{"compound": "bare (0001)-oriented ruthenium surface", "system": "ordered monolayer of the thiol C11H24S (R-SH → RS* + ½ H2, R = undecyl), 4.54 molecules/nm², 2 per cell", "method": "rev-vdW-DF2", "remark": "this kind of calculation missed its lab check", "monolayer height, measured from the uncoated surface's highest atom to the molecules' highest atom with H omitted [Å]": 13.2}
{"compound": "pristine anatase TiO2(101)", "system": "ordered monolayer of the amine C6H7N (R-NH2 → RNH2*, R = phenyl), 2.58 molecules/nm², 1 per cell", "method": "rev-vdW-DF2", "remark": "this kind of calculation missed its lab check", "monolayer height, measured from the uncoated surface's highest atom to the molecules' highest atom with H omitted [Å]": 3.5}
{"compound": "α-Al2O3 (surface orientation (0001), no adsorbates)", "system": "ordered monolayer of the thiol C11H25NS (R-SH → RS* + H*, R = 11-aminoundecyl, H* on a surface anion), 3.41 molecules/nm², 2 per cell", "method": "rev-vdW-DF2", "remark": "this kind of calculation missed its lab check", "monolayer height, measured from the uncoated surface's highest atom to the molecules' highest atom with H omitted [Å]": 11.6}
{"compound": "clean TiN(100) surface", "system": "ordered monolayer of the phosphonic acid C4H11O3P (R-PO(OH)2 → RPO3* + H2, R = butyl), 4.48 molecules/nm², 2 per cell", "method": "rev-vdW-DF2", "remark": "this kind of calculation missed its lab check", "monolayer height, measured from the uncoated surface's highest atom to the molecules' highest atom with H omitted [Å]": 6.9}
{"compound": "bare (100)-oriented copper surface", "system": "ordered monolayer of the phosphonic acid C12H27O3P (R-PO(OH)2 → RPO3* + H2, R = dodecyl), 4.51 molecules/nm², 2 per cell", "method": "rev-vdW-DF2", "remark": "this kind of calculation missed its lab check", "monolayer height, measured from the uncoated surface's highest atom to the molecules' highest atom with H omitted [Å]": 15.2}
{"compound": "bare m-HfO2(-111) surface", "system": "ordered monolayer of the thiol C4H10S (R-SH → RS* + H*, R = butyl, H* on a surface anion), 4.58 molecules/nm², 2 per cell", "method": "rev-vdW-DF2", "remark": "this kind of calculation missed its lab check; protons moved, so the layer isn't quite the equation's product", "monolayer height, measured from the uncoated surface's highest atom to the molecules' highest atom with H omitted [Å]": 5.6}
{"compound": "bare (111)-oriented silver surface", "system": "ordered monolayer of the carboxylic acid C9H18O2 (R-COOH → RCOO* + ½ H2, R = octyl), 3.97 molecules/nm², 2 per cell", "method": "rev-vdW-DF2", "remark": "this kind of calculation missed its lab check", "monolayer height, measured from the uncoated surface's highest atom to the molecules' highest atom with H omitted [Å]": 9.8}
{"compound": "bare monoclinic WO3(001)", "system": "ordered monolayer of the thiol C12H10S (R-SH → RS* + H*, R = biphenyl-4-yl, H* on a surface anion), 1.84 molecules per nm², 1 per cell", "method": "rev-vdW-DF2", "remark": "this kind of calculation missed its lab check; protons moved, so the layer isn't quite the equation's product", "monolayer height, measured from the uncoated surface's highest atom to the molecules' highest atom with H omitted [Å]": 4.8}
{"compound": "bare (0001)-oriented cobalt surface", "system": "ordered monolayer of the phosphonic acid C11H25O3P (R-PO(OH)2 → RPO3H* + ½ H2, R = undecyl), 4.76 molecules/nm², 1 per cell", "method": "rev-vdW-DF2", "remark": "this kind of calculation missed its lab check", "monolayer height, measured from the uncoated surface's highest atom to the molecules' highest atom with H omitted [Å]": 15.9}
{"compound": "bare rutile SnO2(110)", "system": "ordered monolayer of the thiol C4H10S (R-SH → RS* + H*, R = butyl, H* on a surface anion), 2.33 molecules/nm², 1 per cell", "method": "rev-vdW-DF2", "remark": "this kind of calculation missed its lab check; sensitive to the slab's thickness", "monolayer height, measured from the uncoated surface's highest atom to the molecules' highest atom with H omitted [Å]": 3.1}
{"compound": "bare (110)-oriented tungsten surface", "system": "ordered monolayer of the phosphonic acid C10H6F17O3P (R-PO(OH)2 → RPO3H* + ½ H2, R = 1H,1H,2H,2H-perfluorodecyl), 3.54 molecules/nm², 1 per cell", "method": "rev-vdW-DF2", "remark": "this kind of calculation missed its lab check", "monolayer height, measured from the uncoated surface's highest atom to the molecules' highest atom with H omitted [Å]": 15.7}
{"compound": "bare (110)-oriented molybdenum surface", "system": "ordered monolayer of the amine C6H7N (R-NH2 → RNH2*, R = phenyl), 4.77 molecules/nm², 2 per cell", "method": "rev-vdW-DF2", "remark": "this kind of calculation missed its lab check", "monolayer height, measured from the uncoated surface's highest atom to the molecules' highest atom with H omitted [Å]": 6.1}
{"compound": "bare Cu2O(111)", "system": "ordered monolayer of the amine C4H11N (R-NH2 → RNH2*, R = butyl), 4.84 molecules per nm², 3 per cell", "method": "rev-vdW-DF2", "remark": "this kind of calculation missed its lab check; a non-stoichiometric surface may be more stable; not every molecule is bonded to the surface; includes a rearrangement of the surface", "monolayer height, measured from the uncoated surface's highest atom to the molecules' highest atom with H omitted [Å]": 5.8}
{"compound": "β-Si3N4(0001) with 6.0 OH and 6.0 NH per nm²", "system": "ordered monolayer of the silanetriol C12H28O3Si (O-H* + R-Si(OH)3 → O-Si(OH)2R* + H2O, R = dodecyl), 2 molecules per nm², 1 per cell", "method": "rev-vdW-DF2", "remark": "this kind of calculation missed its lab check; the silanes aren't cross-linked", "monolayer height, measured from the uncoated surface's highest atom to the molecules' highest atom with H omitted [Å]": 7.4}
{"compound": "bare (110)-oriented tantalum surface", "system": "ordered monolayer of the thiol C6H6S (R-SH → RS* + ½ H2, R = phenyl), 4.35 molecules/nm², 2 per cell", "method": "rev-vdW-DF2", "remark": "this kind of calculation missed its lab check", "monolayer height, measured from the uncoated surface's highest atom to the molecules' highest atom with H omitted [Å]": 6.2}
{"compound": "H-passivated Si(111) surface with one H per top-layer Si", "system": "ordered monolayer of the alkene C14H12 (Si-H* + R-CH=CH2 → Si-CH2CH2R*, R = biphenyl-4-yl), 3.91 molecules/nm², 2 per cell", "method": "rev-vdW-DF2", "remark": "this kind of calculation missed its lab check", "monolayer height, measured from the uncoated surface's highest atom to the molecules' highest atom with H omitted [Å]": 10.7}